Computed values

## InHF2 in P4/mmm, Sn substituting for In, 1 in 8
GGA-PBE results
remark: doubtful
substitution energy: 0.17 eV

## SnCuO2 in P4mm, no. 99, two-dimensional (2D) nanosheet, 2-layer stack
PBE+D3(BJ) results
remark: doubtful
cleavage energy: 0.39 J/m²